DFT results

Crystal & Case & Theory & Remark & Log10 of an upper bound on the rate constant in s⁻¹ (300 °C, in 100 Pa of N2) \\
\hline
gas-phase reaction Al(CH3CH(CH2)CH3)2(iPr-amd) → Al(CH3CH(CH3)NC(CH3)NCHCH3)(CH3CH(CH2)CH3)2 + CH3 & iPr-amd: N,N'-diisopropylacetamidinate & a collision-limit estimate on ωB97M-V//PBE0-D3(BJ) with Lindemann falloff & not checked against measurements & -9.9 \\